Calculated properties

1. ordered Na0.25Li0.75S (space group C222): optB88-vdW mean atomic volume 23.2 Å³ per atom
2. La4AlSbS2 (space group P2/m): hybrid DFT (HSE06) mean atomic volume 29.4 Å³ per atom
3. In4Al3P3As4 (space group Cm), Hg replacing Al (Hg_Al) (site 2 of 3), 1 in 9: DFT (r2SCAN) ΔE_sub 2.11 eV
4. Pd-Ni-Cu compound Pd3NiCu2 (space group P4/mmm): PBEsol+DMFT largest long-lived d-shell local moment in the paramagnetic state 0.893 μB, largest instantaneous d-shell magnetic moment 1.060 μB
5. Pd2Sn3 (space group P63/mmc), (0001) surface, 6.5 Å film: mBEEF surface energy γ 0.82 J/m2
6. Mg2CdZnO4 (magnesium cadmium zinc oxide) (space group P3m1), P replacing O (P_O) (next to 1 Cd and 3 Zn), 1 in 16: DFT (r2SCAN) a-axis length 3.349 Å, lattice parameter c 10.95 Å, mean distance between the dopant and its 4 nearest neighbours 2.311 Å, per-atom volume change ΔV/V0 3.285 %
7. Pd-Cu-Ga compound Pd2Cu3Ga8 (space group Cmmm), (010) face, 12.3 Å film: r²SCAN+SOC (remark: doubtful) density of electronic states g(E) within roughly 0.2 eV on either side of the Fermi level 0.261 states/eV per atom
8. VRh3 (space group Pm-3m): vdW-DF-cx density of electronic states g(E) within roughly 0.4 eV on either side of the Fermi level 0.753 states/eV per atom
9. Y-Ni-In compound YNi4In (space group F-43m), neutral missing Y atom (v_Y), 24-atom cell: hybrid DFT (HSE06) density of electronic states g(E) within roughly 0.4 eV on either side of the Fermi level 0.499 states/eV per atom
10. HgIrCl6 (space group C2), sheet, 2 layers: vdW-DF-cx (remark: doubtful: the average over energy may be far from the value at the Fermi level itself, and can even change the other way) density of electronic states g(E) within roughly 0.2 eV on either side of the Fermi level 0.921 states/eV per atom
11. In5GaAl2As8 (indium gallium aluminum arsenide) (space group Amm2): DFT-LDA (remark: doubtful: it includes the strain energy of another functional's geometry) energy of mixing ΔE_mix (reference states: In3AlAs4 and Ga3AlAs4, both in space group I-42m) 9.886 meV per atom
12. Ta-Pd-Cu compound TaPd2Cu (space group I4/mmm), (100) face, 5.8 Å film: DFT (PBEsol) electron work function 4.81 eV
13. Bi2Te3-type indium(III) telluride, Mg replacing In (Mg_In), 1 in 14: HISS density of electronic states g(E) within roughly 0.4 eV on either side of the Fermi level 0.212 states/eV per atom
14. Ti2CrCoPt2Al2 (space group P-4m2), Cu replacing Pt (Cu_Pt) (site 1 of 2), 1 in 8: DFT (r2SCAN) (remark: doubtful) a-axis length 4.267 Å, lattice parameter c 6.097 Å, mean distance between the dopant and its 8 nearest neighbours 2.588 Å, per-atom volume change ΔV/V0 -0.467 %
15. VSnO2 (vanadium tin oxide) (space group R-3m), Bi replacing Sn (Bi_Sn), 1 in 7: DFT (PBEsol) ΔE_sub 0.75 eV
16. In5GaAs3Sb3 (space group Cm), neutral missing In atom (v_In) (site 1 of 5), 36-atom cell, from the pure elements: MACE-MPA-0 (machine-learned potential) E_form 1.52 eV
17. Zr-Zn-In-Al compound ZrZnInAl (space group Pmmm), neutral In-on-Al antisite defect (In_Al), 32-atom cell: DFT (r2SCAN) density of electronic states g(E) within roughly 0.4 eV on either side of the Fermi level 0.255 states/eV per atom
18. La8As5S3 (space group R-3m), neutral missing As atom (v_As) (site 2 of 3), 32-atom cell, from the pure elements: hybrid DFT (HSE06) (remark: doubtful: it includes the strain energy of another functional's geometry) E_form 4.14 eV
19. CaCu3Si4O12 (space group Im-3): hybrid DFT (HSE06) crystal density 5.344 g/cm^3, average nearest-neighbour interatomic distance 1.857 Å, a-axis length 6.928 Å, average distance between Si and its 6 nearest neighbours 1.800 Å
20. InGaN2 (space group Cc), neutral N vacancy (site 2 of 4), 32-atom cell, from the pure elements: r²SCAN+D3(BJ)-ATM E_form 3.23 eV
21. Ti13Co2 (space group P-1), neutral Ti vacancy (site 2 of 7), 30-atom cell: BEEF-vdW density of electronic states g(E) within roughly 0.4 eV on either side of the Fermi level 1.420 states/eV per atom
22. Ca-Y-Zn compound CaY2Zn2, film, in (100) orientation,, about 12 Å thick (on the ordered crystal's own axes), with Er for the outermost Y: DFT (PBEsol) electron work function 3.22 eV
23. Mn-Pd-Mg-Bi compound Mn2Pd4MgBi (space group C2/m): MACE-MPA-0 (machine-learned potential) mean atomic volume 16.9 Å³ per atom
24. Al4SeS3Te2 (space group Cm): B1WC energy of mixing ΔE_mix (reference states: Al2Se2Te and Al2S2Te, both in space group I41md) 0.833 meV per atom
25. Rh-Co-Pt compound Rh2Co4Pt (space group R3m), (11-20) face, 5.2 Å film: DFT (PBEsol) average nearest-neighbour interatomic distance 2.396 Å, film thickness measured between the outermost atomic centers 4.075 Å, shortest interatomic distance d_min 2.313 Å
26. Rb2CdZn2S4 (rubidium cadmium zinc sulfide) (space group C2/m): DFT-LDA (remark: doubtful: it includes the strain energy of another functional's geometry) formation energy from the elements -1.01 eV/atom
27. La2NTe (space group Cccm): DFT (PBEsol) density of electronic states g(E) within roughly 0.4 eV on either side of the Fermi level 0.543 states/eV per atom
28. Al2Te2ClI (space group Cm), Ti replacing Al (Ti_Al) (next to 1 Cl), 1 in 12: v2-sregTM theoretical max. energy gap near EF 0.830 eV, theoretical ε(lowest unoccupied) − ε(highest occupied) 0.830 eV
29. Ti-Rh compound TiRh, film, in (001) orientation,, about 8 Å thick, with Ir for the outermost Rh: DFT (PBEsol) electron work function 4.54 eV
30. β-uranium sesquinitride, (10-11) face, 8.3 Å film: DFT (r2SCAN) surface energy γ 1.27 J/m2
31. Sr4ZnIn, (110) film, about 8 Å thick: DFT (PBEsol) density of electronic states g(E) within roughly 0.2 eV on either side of the Fermi level 0.875 states/eV per atom
32. Ru-Ni-Al compound RuNi3Al4 (space group P4/mmm), Fe replacing Ni (Fe_Ni) (next to 8 Al and 6 Ni), 1 in 12: BEEF-vdW density of electronic states g(E) within roughly 0.4 eV on either side of the Fermi level 0.431 states/eV per atom, spin polarisation in the vicinity of the Fermi level 3.20 %, cell spin magnetic moment 0.693 μB, max. atomic spin moment ms 0.836 μB